## amorphous SiO2 with 4.1 OH per nm², etch step (*O)Si(OH)3 + H2O(g) + H2O(g) → *OH + H2O(g) + Si(OH)4(g) (H2O breaking the last Si-O back bond, with a second H2O as the proton's relay; once the site has reacted with 2 H2O), at the Si that starts bonded to O at 1.62, O at 1.63, O at 1.63 and O at 1.63 Å, whose 1.63 Å bond breaks, 1.45 nm² cell
transition-state theory on rev-vdW-DF2//r2SCAN+rVV10 results
remark: r2SCAN+rVV10 missed its lab check on barriers; one patch of a glass that a learned potential made; one site of one small amorphous model; the products lie above the transition state; the saddle may be that of another motion; the surface is metastable, as it has a lower form
log10(k/s⁻¹) for barrier crossing from the adsorbed state at 25 °C: -17.3
log10(k/s⁻¹) for barrier crossing from the adsorbed state at 250 °C: -5.0
log10(k/s⁻¹) for barrier crossing from the adsorbed state at 600 °C: 1.4